- F/a-HfO2 at 6.7 F atoms nm⁻², O atom (in ClMoO2; bonded to Mo, and to Hf of the surface; one of 2 alike) of reacted MoO2Cl2 (split into ClMoO2 (on Hf and O) and Cl (on Hf)), adsorbed at a surface density of 0.84 × 10¹⁴ per cm²: PBEsol ΔSCF on r2SCAN+rVV10 geometries (remark: its lab check passed, but had no case like this; one small patch, and a learned potential made the glass; the surface is metastable, as it has a lower form; other products may be lower) binding energy Eb of the oxygen 1s level with respect to the vacuum level of the surface without adsorbates (calibrated to one measured line) 537.18 eV, O 1s BE shift from the substrate signal 1.40 eV
- (101)-oriented α-cristobalite SiO2 with a single-silanol surface concentration of 4.9 × 10¹⁴ cm⁻², surface O atom (bonded to H and Si, and to Ga of the adsorbate; 0.1 Å above the adsorbate-free surface's top heavy atom) beside intact adsorbed Ga(NMe2)3, adsorbed at a surface density of 0.61 × 10¹⁴ per cm²: HSE06 ΔSCF on r2SCAN+rVV10 geometries (remark: its lab check passed, but had no case like this; at best metastable, as a reacted form is lower) binding energy Eb of the oxygen 1s level with respect to the vacuum level of the surface without adsorbates (calibrated to one measured line) 539.25 eV, O 1s BE shift from the substrate signal 1.30 eV